Computed values

CoSc3C4 (No. 71) by DFT-r2SCAN (remark: the magnetic order is undecided) => net magnetization 0.00 Bohr magnetons per atom